Calculated properties

With HSE06-D3(BJ)//r2SCAN+rVV10, we obtain for the reaction O-H* + MoO2Cl2 → O-MoO2Cl* + HCl at a full inhibitor layer of aniline (bound by aniline + NH2* → C6H6N* + NH3; 3.8 per nm²), less one molecule per cell, on aminated (001) facet of monoclinic HfO2 with bridge sites occupied by NH2 at 3.8 groups/nm² and OH at 3.8 groups/nm² (supercell area of 1.06 nm²) (remark: not checked against measurements; the slab has a lower form) a reaction energy (from the separated reactants to the separated products) of -0.79 eV.